amorphous InGaZnO4 (cooled at 3 K/ps), O atom (bonded to 3 In and 1 Ga; 3.14 Å from the defect) at interstitial H (charge -1; as H on metal; nearest metals Zn at 1.8 Å, Zn at 2.0 Å, Ga at 2.0 Å, Ga at 2.8 Å and Zn at 3.1 Å)
functional: HSE06 on r2SCAN geometries
remark: such values missed their lab check; a learned potential made the glass; usually not the lowest form at this charge
C_Q (e²qQ/h) of ¹⁷O: -2.44 MHz

dimethylaluminium chloride adsorbed on adsorbate-free Ti(0001), coverage 0.84 per nm², intact
functional: r2SCAN+rVV10
remark: the slab's magnetism is unchecked; the slab's magnetism is probably much exaggerated; at best metastable, as a reacted form is lower in r2SCAN+rVV10
E_def,surf: 0.31 eV
molecular deformation energy on adsorption: 3.42 eV
interaction energy of the strained adsorbate and surface in the distortion/interaction analysis: -6.00 eV
E_ads,nl (nonlocal dispersion part of the adsorption energy): -0.50 eV

oxygen adatom on a clean rhodium (111) surface, coverage 1.01 per nm²
functional: vdW-DF2
shortest adsorbate–surface O–Rh distance: 2.02 Å

Ir (space group Fm-3m), Cl trapped at a vacancy, vacancies in equilibrium, under 1 bar of Cl2, if no compound forms
functional: PBEsol on rescaled r2SCAN geometries
remark: not checked against measurements
log10 of the equilibrium concentration of dissolved Cl in atoms per host atom at 100 °C: -59.5
log10 of the equilibrium concentration of dissolved Cl in atoms per host atom at 400 °C: -34.5
log10 of the equilibrium concentration of dissolved Cl in atoms per host atom at 800 °C: -22.8